Simulation summary

With PBEsol, we obtain for Cu interstitial transport along the (11-22) twin in WC-structured TaN (remark: not checked against measurements; a path might leave an antisite behind) an excess migration barrier over bulk for the easiest direction of -3.69 eV and a migration barrier in the easiest direction minus the bulk's, plus the segregation energy of -11.20 eV.
With RPBE, we obtain for diffusion of the Ti self-interstitial along the coincidence interface of C54 TiSi2(001) with N-terminated wurtzite AlN(000-1) (matched at 4:9 surface cells, rotated by 0.1°, AlN strained by 2.5% and 1.9%, with a the shortest axis and c the longest) (remark: the same calculation in r2SCAN missed its lab check; an idealized interface; the defect's lowest form includes an antisite, and might come apart; a path might leave an antisite behind) an excess migration barrier over bulk for the easiest direction of 0.44 eV and a migration barrier in the easiest direction minus the bulk's, plus the segregation energy of -2.53 eV.